Computed values

| compound | case | functional | remark | ¹⁷O C_Q [MHz] |
|---|---|---|---|---|
| InGaZnO4 (amorphous, low density, 4.75 g/cm³) | O atom (bonded to 1 In and 2 Ga at 1.84 to 2.11 Å), defect-free, quenched sample 2 | HSE06 on r2SCAN geometries | such values missed their lab check; a learned potential made the glass | 5.10 |